Calculated properties

the reaction CH2CHCHCHO* → CH2CHCHCO* + H* on Ir(211)
functional: rev-vdW-DF2
transition-state C–H bond length for the bond being broken: 1.34 angstrom
ν‡ (magnitude of the imaginary frequency, fixed slab): 110 cm⁻¹
q_Bader(ads) at the TS: -0.22 e
zero-point vibrational energy correction to the forward reaction barrier: -0.13 eV

transformation of SiF(NHSiH₃)₃ plus H₂O into SiH₃(NH₂) plus SiF(OH)(NHSiH₃)₂ under aqueous conditions, 1 M undissociated species in pure water, implicit solvent only
functional: r²SCAN-D4/SMD//B3LYP-D4
remark: checked against only a few measurements
reaction free energy at 25 °C: -37.9 kJ/mol

dried amorphous SiO2, with strained, exposed Si and 1.4 free OH per nm², reaction BCl3 → BCl2* + Cl*, 1.45 nm² cell, gas at 10 Pa
functional: transition-state theory on rev-vdW-DF2//r²SCAN+rVV10
remark: this method missed its lab check on sticking probabilities; one patch of a glass that a learned potential made; the slab has a lower form
Arrhenius activation energy referenced to the adsorbed state at 250 °C: 0.28 eV
base-10 logarithm of the unimolecular rate constant from the adsorbed state in s⁻¹ at 250 °C: 10.3
log10(k_−1/s⁻¹) for the reverse step at 250 °C: -1.3
log10 of the gross forward rate per site in s⁻¹ at 250 °C, not corrected for the reverse reaction: 1.2

gaseous W(PF3)2, name: bis(trifluorophosphine)tungsten
functional: r²SCAN-D4//ωB97X-D3(BJ)
remark: the singlet is spin-contaminated, so the true gap may differ much
singlet–triplet splitting ΔEST (singlet minus triplet, no ZPE): 0.14 eV

alpha-niobium hemicarbide (Pnma, No. 62), crystal structure from r²SCAN, cell edges b, c, a in order of increasing length
functional: r²SCAN+SOC
specific Sharvin conductance, (001) plane: 0.206 ×10¹⁵ S/m²
specific Sharvin conductance, (100) plane: 0.164 ×10¹⁵ S/m²
specific Sharvin conductance, (010) plane: 0.165 ×10¹⁵ S/m²
specific Sharvin conductance, (110) plane: 0.165 ×10¹⁵ S/m²
specific Sharvin conductance, (101) plane: 0.201 ×10¹⁵ S/m²
specific Sharvin conductance, (011) plane: 0.179 ×10¹⁵ S/m²

a-HfO₂ slab with 6.7 surface OH per nm², reaction MoO2Cl2 → MoO2Cl* + Cl* at a full inhibitor layer of (dimethylamino)trimethylsilane (bound by SiMe3(NMe2) + H* → SiC3H9* + C2H7N; 2.5 per nm²), 1.19 nm² periodic slab, gas held at 10 Pa
functional: transition-state theory on rev-vdW-DF2//r²SCAN+rVV10
remark: not checked against measurements; one patch of a glass that a learned potential made; with estimated vibrations
base-10 logarithm of the unimolecular rate constant from the adsorbed state in s⁻¹ at 400 °C: 3.4

gaseous HCO, name: formyl radical
functional: ωB97X-D3(BJ)
harmonic frequency ω_1 (of 3 modes, lowest first): 1112 cm⁻¹
harmonic frequency ω_2 (of 3 modes, lowest first): 1970 cm⁻¹
harmonic frequency ω_3 (of 3 modes, lowest first): 2712 cm⁻¹

an extra La atom in amorphous SiO2, charge +1, Fermi level at mid-gap, mean over cells' lowest sites
functional: r²SCAN+rVV10 on r²SCAN geometries
remark: not checked against measurements; a learned potential made the glass
solution energy relative to bulk La: -1.75 eV
E_sol vs. isolated La atom: -5.96 eV

H-covered Ru(0001) (θ = 1 ML, fcc sites), C atom (in CHF2; bonded to H and 2 F, and to Ru of the surface) of reacted CF2 (turned into CHF2 (with H from the slab, on Ru)), adsorbate coverage of 0.99 per nm²
functional: r²SCAN ΔSCF on r²SCAN+rVV10 geometries
remark: not checked against measurements; other products may be lower
XPS chemical shift of C 1s vs. C bonded to 2 F in CF₂(g) (adsorbate-free surface work function added): -6.09 eV
initial-state C 1s CLS vs C bonded to 2 F in CF₂(g), after adding Φ of the adsorbate-free surface: -1.22 eV
core-hole relaxation component of the carbon 1s binding energy shift relative to C bonded to 2 F in an isolated CF₂ molecule, vacuum-aligned by adding the work function of the adsorbate-free slab: -4.87 eV

a stack of MoSe2, WSe2 and WSe2 (bottom to top) in AbA CaC AcA stacking, sites lettered from the bottom, anions in capitals, strained to a common lattice
functional: r²SCAN+rVV10
remark: not checked against measurements
Ev(Γ) vs. top-surface vacuum level: -5.134 eV
layer-resolved VBM weight (layer 1, numbered bottom to top): 17 %
layer-resolved VBM weight (layer 2, numbered bottom to top): 60 %
layer-resolved VBM weight (layer 3, numbered bottom to top): 23 %
CB edge position (K point) vs. top vacuum level: -3.924 eV
layer 1 character of the conduction-band minimum (bottom layer = 1): 100 %

SiC (carborundum) (F-43m, No. 216), substitutional Ge on the Si site at the (111) intrinsic stacking fault, defect charge of 0
functional: r²SCAN (VASP)
remark: not checked against measurements; no larger than its uncertainty
change in the fault energy per 1% of sites (of the Si sites, estimated for a dilute random solution): 0.4 mJ/m²

clean (110) surface of RuAl, surface Ru atom (bonded to H, 6 Al and 4 Ru; level with the adsorbate-free surface's top heavy atom; one of 2 alike) beside reacted B2H6 (split into B2H4 (on Ru) and 2 × H (on Ru)), adsorbate coverage of 1.00 per nm²
functional: r²SCAN+rVV10
remark: other products may be lower
r(Ru-H): 1.81 angstrom
smallest bonded Ru–Al distance: 2.56 angstrom
length of the longest ruthenium–aluminum bond: 2.62 angstrom
min. Ru-Ru bond distance: 2.91 angstrom
maximum Ru–Ru bond length: 3.05 angstrom

splitting of adsorbed SiH₃ into adsorbed SiH₂ and one hydrogen adatom on the silicon-terminated (10-11) plane of hexagonal MoSi₂
functional: rev-vdW-DF2
transition-state Si–H bond length for the bond being broken: 1.77 angstrom
ν‡ (magnitude of the imaginary frequency, fixed slab): 15 cm⁻¹
q_Bader(ads) at the TS: -0.18 e
zero-point vibrational energy correction to the forward reaction barrier: -0.02 eV

amorphous indium gallium zinc oxide with an atomic ratio of In:Ga:Zn = 1:3:2, Ga atom (with a share of the trapped electrons; neighbours O at 1.91, 1.92 and 1.95 Å; nearest metal Zn at 2.37 Å; 2.94 Å from the defect) at interstitial H (charge -1; as a hydroxyl; nearest metals Ga at 2.3 Å, Zn at 2.5 Å, Ga at 2.8 Å, Zn at 2.8 Å and Ga at 2.9 Å)
functional: r2SCAN meta-GGA
remark: a learned potential made the glass; metals trap two of the electrons, and in HSE06 such forms are almost never as stable as charge +1
increase in s-electron count within the atomic sphere relative to the same atom without the defect: 0.16

3C-SiC (F-43m) with Ga on 6.25% of the C sites (3.0×10²¹ cm⁻³), periodic array of neutral dopants, at the undoped r2SCAN lattice, no spin-orbit coupling
functional: LAK on r²SCAN geometries
remark: not checked against measurements; its carriers are neither clearly free nor bound
spin magnetic moment per dopant atom: 0.55 μ_B
local magnetic moment of Ga: 0.13 μ_B
spin magnetic moment on the atoms coordinating Ga: 0.08 μ_B

atomic H adsorbed on a free monolayer of h-BN, 0.74 adsorbates per nm²
functional: r²SCAN+rVV10
nearest nonbonded approach of adsorbate H to surface B: 2.60 angstrom

the gas-phase dissociation AsHBr → AsH + Br
functional: r²SCAN-D4//ωB97X-D3(BJ)
remark: not checked against measurements
BDE at 0 K: 2.71 eV

Ge (germanium) (Fd-3m, No. 227), Sn_Ge at the (111) extrinsic stacking fault, defect charge of 0
functional: r²SCAN (VASP)
remark: not checked against measurements
segregation energy at the site closest to the fault plane (negative = bound): -0.012 eV
segregation energy at the lowest-energy site near the fault (negative = bound): -0.032 eV
Δγ per 1% of sites (dilute random solution estimate): -0.9 mJ/m²

Nb (columbium) (Im-3m, No. 229), freestanding [100]-oriented nanowire, 1.52 nm in diameter,, temperature 300 K, axial current flow, 33 atoms in the 1D unit cell
functional: r2SCAN meta-GGA
remark: not checked against measurements; magnetic here, unlike the bulk, perhaps spuriously; functionals differ widely on its moments; its moments gain little, and may vanish with more k-points; the k-mesh may miscount a channel
ballistic conductance at -0.2 eV relative to the Fermi level: 28.0 G₀
ballistic conductance at -0.1 eV relative to the Fermi level: 26.2 G₀
ballistic conductance at +0.1 eV relative to the Fermi level: 23.5 G₀
ballistic conductance at +0.2 eV relative to the Fermi level: 23.8 G₀

the gas-phase dissociative ionization e⁻ + RuF6 → RuF5⁺ + F + 2 e⁻
functional: B2GP-PLYP-D3(BJ)//ωB97X-D3(BJ)
remark: not checked against measurements
thermochemical threshold at 0 K: 13.92 eV

ZnEt2 adsorbed on bare Si0.5Ge0.5(100), with buckled dimers (p(2×2)), coverage 0.82 per nm², reacted: split into ZnC2H5 (on Ge) and C2H5 (on Si), 1 Zn-C bond opened
functional: ωB97M-V//r²SCAN+rVV10
remark: the same calculation in r2SCAN+rVV10 missed its lab check; one random arrangement of the alloy; other products may be lower
reaction energy for chemisorption from the gas, with reaction at the surface (negative = exothermic): -3.00 eV

S–Zn pair (neutral atoms, isolated), energies in the center-of-mass system, classical scattering by the repulsive branch of the lowest state identified
functional: scalar-relativistic LDA
remark: not checked against measurements
momentum transfer cross-section σmt at a collision energy of 100 eV: 3.01 Å²
momentum transfer cross-section σmt at a collision energy of 300 eV: 1.80 Å²
momentum transfer cross-section σmt at a collision energy of 1000 eV: 0.954 Å²
momentum transfer cross-section σmt at a collision energy of 3000 eV: 0.451 Å²

SiO₂/Si₃N₄, mean line of the regular Si atoms inside the amorphous SiO2 in a stack
functional: PBEsol on HSE06 geometries
remark: one small model of the interface; the frozen core made Si's shifts 12% too large in test molecules
σ(ΔEB) over atoms for Si 2p (initial state): 0.21 eV

Au(PF₃)Cl (solid), molecular crystal in the Pnma structure, primitive cell containing 4 formula units
functional: rev-vdW-DF2
remark: this method missed its lab check on differences between like compounds; melting and decomposition are ignored; this functional's sublimation energies depend on the pseudopotentials
log10 of the vapor pressure in Pa at 0 °C: 0.1
log10 of the vapor pressure in Pa at 25 °C: 1.3
log10 of the vapor pressure in Pa at 50 °C: 2.3
log10 of the vapor pressure in Pa at 100 °C: 3.9
sublimation temperature at 1 Torr vapor pressure: 318 K

Al-doped ferromagnetic Ni(100) (one Ni site substituted, 5.2 Å below the surface)
functional: r²SCAN+rVV10 on rescaled rev-vdW-DF2 geometries
remark: the same calculation in rev-vdW-DF2 missed its lab check on pure metals
Al_Ni defect formation energy (μ_Al from solid Al, μ_Ni from ferromagnetic bulk Ni): -1.49 eV

beta-trisilicon tetranitride (P6₃/m, No. 176), Mg–O defect pair (Mg_Si–Oᵢ), lowest-energy structure taken separately for each charge
functional: HSE06 hybrid DFT
remark: not checked against measurements
lowest eigenvalue of the elastic dipole tensor in charge state -2, with the Fermi level at the VBM (positive for lattice expansion): 7.0 eV
P2 (principal elastic dipole components ordered P1 ≤ P2 ≤ P3, positive = expansive), q = -2, EF = E_VBM: 20.6 eV
largest principal value of the elastic dipole tensor in charge state -2 with the Fermi level at the VBM (positive for lattice expansion): 27.2 eV

HfSiO4 (I41/amd), S on O's site
functional: DD-RSH-CAM
r_min(S–Si), charge state q = -2: 2.35 angstrom
S displacement from the ideal lattice site, charge state -2: 0.25 angstrom

electron-induced dipolar dissociation of gaseous SbOCl₃ into Cl⁻ and rearranged SbOCl₂⁺
functional: PBE0-D3(BJ)//ωB97X-D3(BJ)
remark: not checked against measurements
thermochemical threshold at 0 K: 8.39 eV

Y₃In₅ (Cmcm, No. 63), r²SCAN geometry, b < a < c setting
functional: LAK
Fermi velocity averaged over the Fermi surface: 5.07 ×10⁵ m/s

He–Ca pair (neutral atoms, isolated), lowest electronic state found, head-on collision, vs. center-of-mass energy
functional: scalar-relativistic MP2
remark: not checked against measurements
distance of closest approach r0 at E = 1000 eV: 0.2023 angstrom
distance of closest approach r0 at E = 3000 eV: 0.1027 angstrom

monoclinic (P21/c) Hf0.5Zr0.5O2 with Al on 3.12% of the cation sites, Ga on 3.12% of the cation sites and compensating vacancies on 1.56% of the O sites, stress-free, one quasi-random Hf15Zr15AlGaO63 cell
functional: r2SCAN meta-GGA
remark: not checked against measurements
energy above the polar orthorhombic phase (Pca2_1): -53.2 meV per formula unit

a-InGaZnO₄, O atom (bonded to 2 In, 1 Ga and 1 Zn; 3.02 Å from the defect) at an O vacancy (charge 0; the missing O was bonded to 1 In, 1 Ga and 1 Zn; nearest metals Zn at 1.6 Å, Ga at 1.9 Å, In at 1.9 Å, Ga at 2.6 Å and Ga at 3.0 Å)
functional: HSE06 on r²SCAN geometries
remark: such values missed their lab check; a learned potential made the glass
NQCC C_Q for ¹⁷O: -2.23 MHz